Calculated properties

1. CrNb2CN2 in P-3m1: LDA (VWN) density of states within about 0.2 eV of the Fermi level 0.338 states/eV per atom, spin polarisation near the Fermi level -7.68 %, largest spin moment on one atom 2.410 μB
2. Sc2IrNi2Pt in C2/c, shear strain of +2.25% between the [001] and [010] directions: HISS density of states within about 0.4 eV of the Fermi level 0.547 states/eV per atom, energy relative to the unstrained cell 1.813 meV/atom, shear stress 1.703 GPa
3. Pt5Au in P4/mmm: r2SCAN formation energy 0.0 eV per atom
4. Hf3Ru4Zn in R-3m: PET-OMat-S (machine-learned potential) volume 16 Å³ per atom
5. W2V2S5Te3 in P3m1: r²SCAN+D3(BJ) volume 20 Å³ per atom
6. CaIn2GeO6 in R-3, ordering with R-3 symmetry, 20% of pairs unlike: r²SCAN-L (remark: doubtful: it includes the strain energy of another functional's geometry) energy relative to the R-3 order with 40% unlike pairs -5.841 meV/atom
7. WZrSTe3 in P3m1: r²SCAN+rVV10 bulk modulus 34 GPa
8. lanthanum tantalate in I41/a, external pressure of 20 GPa: TASK hole mass (harmonic mean over directions) 2.115 m_e
9. SrSi6 in P4/mmm: PET-OMat-S (machine-learned potential) (remark: doubtful: it relaxed to a cell whose proportions differ from the given one's by over 8%) formation energy 0.2 eV per atom
10. GdScSi in I4/mmm, biaxial ε∥ = +1.5%, (001) plane: PBEsol density of states within about 0.2 eV of the Fermi level 0.861 states/eV per atom, spin polarisation near the Fermi level 13.38 %, largest spin moment on one atom 6.986 μB, energy relative to the unstrained cell 4.529 meV/atom, mean in-plane stress, positive in tension 2.228 GPa
11. Sn2H2Cl4 in P21/c: TM hole mass (harmonic mean over directions) 2.337 m_e
12. boron antimonide in P42/mnm, shear strain of +1.2% between the [110] and [001] directions: PET-OMAD-S (machine-learned potential) energy relative to the unstrained cell 0.472 meV/atom, shear stress 0.673 GPa